1. P on Si's site with added H near the interface of pseudomorphic Si0.5Ge0.5 on Si(001), 3.4 Å into the Si from interface 1: HSE06 (remark: one site in one model; one charge is only metastable; the passivant doesn't stay bonded at the defect; its depth differs with its charge; this method missed its lab check) thermodynamic charge-state transition energy (+2/0) from the valence band top of Si0.5Ge0.5 -0.18 eV, thermodynamic charge-state transition energy (+1/0) from the valence band top of Si0.5Ge0.5 -0.31 eV
2. regular Si-Si bond with added H and OH near the interface of SiO2 on Si0.5Ge0.5(001) strained to Si, 1.6 Å into the Si0.5Ge0.5 from interface 1: HSE06 (remark: one site in one model; one charge is only metastable; a lower structure may be missing; its rebonding leaves an atom further out short of a bond; its depth differs with its charge; this method missed its lab check) thermodynamic charge-state transition energy (+2/+1) from the valence band top of Si0.5Ge0.5 -0.43 eV, thermodynamic charge-state transition energy (+1/0) from the valence band top of Si0.5Ge0.5 -0.64 eV